Simulation summary

KCoTeO6 in P312 by r2SCAN+U shifted to the HSE06 gap => calculated excess of the optical onset over the energy gap 0.00 eV, energy at which direct absorption first reaches 10 per micrometre 2.63 eV, α_dir(589 nm) 0.00 per μm, ideal solar cell efficiency for a 0.5 μm thick absorber with direct absorption only 18.9 %
CaPtAs2 in P2/m by r²SCAN => mean atoms-in-molecules (AIM) charge on Ca 1.45 e, mean atoms-in-molecules (AIM) charge on Pt -0.67 e, mean atoms-in-molecules (AIM) charge on As -0.39 e